DFT results

perovskite barium hafnium sulfide was studied in hybrid DFT (HSE06), where its calculated least direct gap equals 1.67 eV, its calculated band gap with spin-orbit coupling equals 1.66 eV and its calculated least direct gap with spin-orbit coupling equals 1.66 eV.